(110)-oriented ordered Mg0.5Zn0.5O surface [P4/mmm], 17.0 Å thick film | GGA-PBEsol | E_surf: 0.87 J/m2
(100)-oriented NiCo2Si6 surface [I4/mmm], 3.8 Å thick film | r2SCAN meta-GGA | E_surf: 1.74 J/m2
PtSeTe [P3m1], (11-20) surface, 7.8 Å film | PET-OMat-S (machine-learned potential) | E_surf: 0.79 J/m2
Al6As5P [Cm], (010) surface, 18.1 Å film | r2SCAN meta-GGA | E_surf: 0.87 J/m2
(010)-oriented ordered Ge0.5Sn0.5O2 surface [Cmmm], 10.0 Å thick film | GGA-PBE | E_surf: 1.01 J/m2
(10-10)-oriented wurtzite CdTe surface [P63mc], 11.9 Å thick film | DFT-LDA (remark: doubtful: it includes the strain energy of another functional's geometry) | E_surf: 0.32 J/m2
(11-20)-oriented Ga2InSbAs2 surface [P3m1], 6.4 Å thick film | AM05 (remark: doubtful: it includes the strain energy of another functional's geometry) | E_surf: 0.53 J/m2
(11-20)-oriented ordered In0.5Al0.5Sb surface [P3m1], 8.9 Å thick film | GGA-PBEsol | E_surf: 0.45 J/m2
AgReO4 [I41/a], (001) surface, 8.5 Å film | GGA-PBEsol | E_surf: 0.23 J/m2
(100)-oriented Ga2S3 surface [Imm2], 12.6 Å thick film | GGA-PBE (remark: doubtful: it includes the strain energy of another functional's geometry) | E_surf: 0.31 J/m2
WMo2Si6 [C222], (001) surface, 6.6 Å film | r2SCAN+rVV10+SOC (remark: doubtful: it includes the strain energy of another functional's geometry) | E_surf: 2.35 J/m2
(11-20)-oriented ordered GaP0.6As0.4 surface [R3m], 7.9 Å thick film | r2SCAN+D4 (remark: doubtful: it includes the strain energy of another functional's geometry) | E_surf: 0.92 J/m2
(10-10)-oriented Mg2Li surface [P-3m1], 10.9 Å thick film | PET-OMAD-S (machine-learned potential) | E_surf: 0.60 J/m2
(11-20)-oriented CuPt-ordered In0.5Al0.5P surface, 4.1 Å thick film | LAK (remark: doubtful: it includes the strain energy of another functional's geometry) | E_surf: 0.67 J/m2
(11-20)-oriented MgCa surface [R-3m], 11.1 Å thick film | PET-OMat-S (machine-learned potential) | E_surf: 0.42 J/m2
Ni2Cu3 [R-3m], (10-11) surface, 4.3 Å film | GGA-PBEsol | E_surf: 2.30 J/m2